| Crystal | Space group | Case | Method | Remark | Result |
|---|---|---|---|---|---|
| CrNi7 | Fm-3m | Pd atom occupying a Ni lattice site (next to 12 Ni), substituted fraction x = 1/28 | r2SCAN+rVV10 | doubtful: it includes the strain energy of another functional's geometry | substitution energy 0.21 eV |
| Ba3SiS3O2 | Cmm2 | - | PBEsol | - | computed band gap 2.58 eV |
| Cd4Zn3S5Te2 | R3m | neutral interstitial Cu atom, supercell size: 42 atoms | r2SCAN+D4 | - | computed gap between filled and empty levels 0.000 eV |
| MgMnP | P4/nmm | Pb substituting for Mg, 1 in 8 | r2SCAN+rVV10 | - | density of states within about 0.4 eV of the Fermi level 0.453 states/eV per atom; spin polarisation near the Fermi level -18.01 %; net spin moment of the cell 28.77 μB; largest spin moment on one atom 3.630 μB |
| ordered SnSe0.25S0.25Te0.5 | Pm | - | PET-MAD-S 1.6 (machine-learned potential) | - | shear modulus (Hill average) 11.88 GPa; Young's modulus (Hill average) 30.12 GPa; highest zone-centre vibration of the computed cell 254.7 cm⁻¹; energy of mixing from Sn2STe and Sn2SeTe in the Pmc21 structure 0.864 meV/atom; Poisson's ratio (Hill average) 0.268; longitudinal speed of sound in a polycrystal 2.559 km/s |
| RuIr3S8 | R-3 | - | PBEsol | - | density of states within about 0.4 eV of the Fermi level 0.609 states/eV per atom; shear modulus (Hill average) 108.2 GPa; Young's modulus (Hill average) 272.4 GPa; highest zone-centre vibration of the computed cell 420.6 cm⁻¹; energy of mixing from IrS2 and RuS2 in the Pa-3 structure 4.973 meV/atom; Poisson's ratio (Hill average) 0.259 |
| Ag2Cu3 | P4/nmm | (100)-oriented surface, d_slab = 11.5 Å | PET-OMAD-S (machine-learned potential) | - | surface energy 1.54 J/m² |
| Ca2BiS | R-3m | - | PET-OMat-S (machine-learned potential) | - | energy of formation -1.39 eV per atom |
| FePt3 | P4/mmm | W atom occupying a Fe lattice site, substituted fraction x = 1/8 | r2SCAN | - | substitution energy -0.20 eV |
| MgZn2SSe2 | Imm2 | - | PET-OMat-S+D3(BJ) (machine-learned potential) | - | volume 22.5 Å³ per atom |
| strontium metatantalate | Pnma | Na atom occupying a Sr lattice site, substituted fraction x = 1/4 | LDA | - | net spin moment of the cell 0.974 μB; largest spin moment on one atom 0.123 μB |
| AuIn8 | I4/mmm | (100)-oriented surface, d_slab = 4.9 Å | HISS | doubtful | density of states within about 0.2 eV of the Fermi level 0.648 states/eV per atom |
| Ba3Ta2TiO9 | P-3m1 | - | SevenNet-l3i5 (machine-learned potential) | - | elastic constant C44 79.20 GPa; Poisson's ratio (Hill average) 0.281; longitudinal speed of sound in a polycrystal 5.752 km/s; transverse speed of sound in a polycrystal 3.174 km/s; elastic Debye temperature 437.9 K |
| CuAuO2 | P63/mmc | (10-10)-oriented surface, d_slab = 7.7 Å | HISS | doubtful: this k-mesh is coarse for a metal | work function 6.63 eV |
| CsAgPbF6 | P312 | neutral interstitial Li atom, 27-atom simulation cell, with respect to the elemental phases | SOGGA | doubtful: it includes the strain energy of another functional's geometry | defect formation energy -2.82 eV |
| Mg5ZnO6 | P4/mmm | - | HSE06 | - | computed widest gap near the Fermi level 4.720 eV; computed gap between filled and empty levels 4.720 eV |